Simulation summary

Q: What does r2SCAN meta-GGA give for a V(Be)[0] center in beryllium indium aluminum selenide (BeInAlSe₄) (space group I4̄) (56-atom cell)?
A: The mean radial displacement of the defect's first coordination shell (positive outward) is -0.203 angstrom and the greatest distance moved by any host atom is 0.727 angstrom.

Q: What does r2SCAN meta-GGA give for a V(Co)[0] center in intermetallic ScHfCo₄ (space group F4̄3m) (24-atom cell)?
A: The mean radial displacement of the defect's first coordination shell (positive outward) is -0.049 angstrom and the greatest distance moved by any host atom is 0.058 angstrom.

Task: estimate the r2SCAN meta-GGA result for a Ga(P)[0] center in Ga₃AlPAs₃ (space group Pmm2) (32-atom cell).
Answer: mean radial displacement of the defect's first coordination shell (positive outward) 0.065 angstrom and greatest distance moved by any host atom 0.152 angstrom

Q: What does r2SCAN meta-GGA give for a neutral Ti-on-Pd antisite in TiPd4 (space group I4/m) (30-atom cell)?
A: The mean radial displacement of the defect's first coordination shell (positive outward) is -0.009 angstrom and the greatest distance moved by any host atom is 0.185 angstrom.